First-principles data

reaction Ru(dmpd)2* + H* → Ru(dmpd)* + Hdmpd* on Ru(0001) precovered with 10.1 H per nm², 1.59 nm² cell, Hdmpd: 2,4-dimethyl-1,3-pentadiene, dmpd: 2,4-dimethylpentadienyl | rev-vdW-DF2 (remark: this method missed its lab check on clean surfaces' barriers; the search may have missed a lower arrangement of the layer; the path may rise further; the barrier may be too low, as DFT didn't follow the whole path; a lower path may have been missed; only an estimate, as no saddle converged) | barrier height from the separately adsorbed reactants 1.41 eV
the reaction Mo(C2H5)Br3* + H* → MoBr3* + C2H6* on Mo(110) | r2SCAN+rVV10//rev-vdW-DF2 (remark: the same calculation in rev-vdW-DF2 missed its lab check; a reactant or product has no intact minimum; further bonds break past the saddle) | barrier height from the separately adsorbed reactants 1.06 eV